Within LAK + Landauer transport, interstitial C at the asymmetric 52.2° grain boundary (3 -4 0)/(2 -11 10) (Σ75) in fcc Ir (site ranked 3 of 160 from the most stable by a learned potential, 0.9 solute atoms per nm²) (remark: the same calculation in r2SCAN missed its lab check on pure metals' clean boundaries) is found to have a ΔRA relative to the clean boundary of 0.002 fΩ m², a specific resistance of 0.617 fΩ m², a mean electron reflection probability for incidence from the (3 -4 0) grain of 55.5 %, a mean electron reflection probability for incidence from the (2 -11 10) grain of 54.8 % and a G/A (Landauer) of 0.8929 ×10¹⁵ S/m². Al on the Sc site at the Σ5 (210)[001] symmetric tilt grain boundary of L1_2 Al3Sc (2.68 solute atoms/nm²) was studied in r2SCAN + Landauer transport (remark: this method missed its lab check on pure metals' clean boundaries; may not be converged), where its ΔRA relative to the clean boundary equals 0.5 fΩ m², its specific resistance equals 2.04 fΩ m², its mean probability of electron backscattering at the interface equals 53.9 % and its G/A (Landauer) equals 0.2647 ×10¹⁵ S/m². Within r2SCAN + Landauer transport, B at the Σ3 STGB (boundary plane (111), tilt axis [1-10]) in bcc W (interstitial impurity, 5.75 impurity atoms per nm²) (remark: this method missed its lab check on pure metals' clean boundaries; may not be converged) is found to have a ΔRA relative to the clean boundary of 0.36 fΩ m², a specific resistance of 1.83 fΩ m², a mean probability of electron backscattering at the interface of 60.7 % and a G/A (Landauer) of 0.3322 ×10¹⁵ S/m². Within PBEsol + Landauer transport, Cl substituting for Al at the Σ3 (112)[1-10] symmetric tilt grain boundary in CsCl-type RuAl (2.29 solute atoms/nm²) (remark: the same calculation in r2SCAN missed its lab check on pure metals' clean boundaries; may not be converged) is found to have a ΔRA relative to the clean boundary of 0.317 fΩ m², a specific resistance of 0.939 fΩ m², a mean probability of electron backscattering at the interface of 56.2 % and a G/A (Landauer) of 0.5986 ×10¹⁵ S/m². Within r2SCAN + Landauer transport, interstitial C at the (8 -9 1 5)/(4 -3 -1 -15) asymmetric grain boundary (86°) of hcp Ru (MLFF-screened site, rank 44 out of 84 counting from the most stable, areal solute concentration 0.97 atoms/nm²) (remark: this method missed its lab check on pure metals' clean boundaries) is found to have a ΔRA relative to the clean boundary of 0.027 fΩ m², a specific resistance of 0.841 fΩ m², a mean electron reflection probability for incidence from the (8 -9 1 5) grain of 55.1 %, a mean electron reflection probability for incidence from the (4 -3 -1 -15) grain of 60.9 % and a G/A (Landauer) of 0.6893 ×10¹⁵ S/m². Within PBEsol + Landauer transport, Zn substituting for Al at the Σ3 (112)[1-10] symmetric tilt grain boundary in CsCl-type NiAl (1.24 solute atoms/nm²) (remark: the same calculation in r2SCAN missed its lab check on pure metals' clean boundaries; may not be converged) is found to have a ΔRA relative to the clean boundary of 0.004 fΩ m², a specific resistance of 0.284 fΩ m², a mean probability of electron backscattering at the interface of 23.0 % and a G/A (Landauer) of 0.8093 ×10¹⁵ S/m². Within LAK + Landauer transport, interstitial C at the Σ9 (221)[1-10] symmetric tilt grain boundary in fluorite CoSi2 (0.79 solute atoms/nm²) (remark: the same calculation in r2SCAN missed its lab check on pure metals' clean boundaries; may not be converged) is found to have a ΔRA relative to the clean boundary of -0.17 fΩ m², a specific resistance of 1.89 fΩ m², a mean probability of electron backscattering at the interface of 60.3 % and a G/A (Landauer) of 0.3198 ×10¹⁵ S/m². Within r2SCAN + Landauer transport, Cl replacing Ti at the (101) twin boundary of C54-type TiSi2 (1.24 solute atoms nm⁻², cell setting with a shortest and c longest) (remark: this method missed its lab check on pure metals' clean boundaries; may not be converged) is found to have a ΔRA relative to the clean boundary of 0.598 fΩ m², a specific resistance of 1.58 fΩ m², a mean probability of electron backscattering at the interface of 50.4 % and a G/A (Landauer) of 0.3190 ×10¹⁵ S/m². Within r2SCAN + Landauer transport, H at the [1-10]-tilt Σ11 (113) symmetric grain boundary in fcc Rh (interstitial impurity, 1.19 impurity atoms per nm²) (remark: this method missed its lab check on pure metals' clean boundaries; may not be converged) is found to have a ΔRA relative to the clean boundary of 0.004 fΩ m², a specific resistance of 0.198 fΩ m², a mean probability of electron backscattering at the interface of 31.9 % and a G/A (Landauer) of 1.608 ×10¹⁵ S/m². Within LAK + Landauer transport, the Al impurity in a Σ5(001) twist boundary of FCC Cu (occupying Cu lattice sites, 3.13 solutes per nm²) (remark: the same calculation in r2SCAN missed its lab check on pure metals' clean boundaries; may not be converged) is found to have a ΔRA relative to the clean boundary of 0.045 fΩ m², a specific resistance of 0.202 fΩ m², a mean probability of electron backscattering at the interface of 18.2 % and a G/A (Landauer) of 0.9029 ×10¹⁵ S/m². Within LAK + Landauer transport, Cl replacing Si at a (111) twin boundary in NiSi (MnP-type) (2.63 solute atoms/nm²) (remark: the same calculation in r2SCAN missed its lab check on pure metals' clean boundaries; may not be converged) is found to have a ΔRA relative to the clean boundary of 0.66 fΩ m², a specific resistance of 2.29 fΩ m², a mean probability of electron backscattering at the interface of 58.2 % and a G/A (Landauer) of 0.2540 ×10¹⁵ S/m². O at the asymmetric 33.6° grain boundary (-2 -13 5)/(-3 -3 2) (Σ33) in bcc Mo (lowest arrangement found, 5.73 solute atoms per nm²) was studied in r2SCAN + Landauer transport (remark: this method missed its lab check on pure metals' clean boundaries; a lower structure may exist), where its ΔRA relative to the clean boundary equals 0.302 fΩ m², its specific resistance equals 1.14 fΩ m², its mean electron reflection probability for incidence from the (-2 -13 5) grain equals 58.4 %, its mean electron reflection probability for incidence from the (-3 -3 2) grain equals 57.8 % and its G/A (Landauer) equals 0.5092 ×10¹⁵ S/m².